Formula; Space group; Method; Bulk modulus B [GPa]
GaV₈; C2/m; r2SCAN; 143
ferruccite (NaBF₄); Cmcm; r2SCAN+rVV10; 33
Hg₂Tl₅I₄Br₅; I4/mcm; r2SCAN+rVV10; 21
AlTeBr; Pnnm; r2SCAN+rVV10; 19
Ti₃La₄O₁₂; R3̄; PBEsol; 165
PSBr; P2₁/c; r2SCAN+rVV10; 12
IrFe₅; Cmmm; r2SCAN; 202
GaTi₈C₄; I4/m; PBEsol; 153
Sc₅AsSe₄; Immm; PBEsol; 91
BiPt₂La₄; I4̄2d; r2SCAN; 32
Mg2InSbO6; R3; r2SCAN; 167
AgBaTeF; P4/nmm; r2SCAN+rVV10; 49
IrLa₂NaO₆; P2₁/c; r2SCAN; 114
ScGe2; Cmcm; r2SCAN; 86
ScPd; Pm-3m; PBEsol; 124
CoAl6Ge2; P-62m; r2SCAN; 95
BeTl₂Cl₄; P2₁/m; r2SCAN+rVV10; 19
Ga₃Ca₂Si; Pmm2; r2SCAN+rVV10; 60
IrZrHf; Pnma; r2SCAN; 151
ZnNi₆Mn; P4/mmm; r2SCAN; 192
In₃TlS₅; C2/m; r2SCAN; 38
Pd7Se4; P21212; r2SCAN+rVV10; 128
TaNi9Sb2; Pmmn; r2SCAN; 204
InGe₂Bi; I4̄2d; r2SCAN+rVV10; 49
Ga₂SiTe; P4̄m2; r2SCAN; 58
GaCaLiF₆; P3̄1c; r2SCAN; 71
PtFeSb₄; P2₁/c; r2SCAN; 92
AlAuV₆; Pm3̄; r2SCAN; 141
TaNb4C5; R-3m; r2SCAN; 315
TiSe₅; Cmcm; r2SCAN+rVV10; 32
TaBiO₄; P1̄; r2SCAN; 104
stannite SnCdCu₂S₄; -; r2SCAN; 72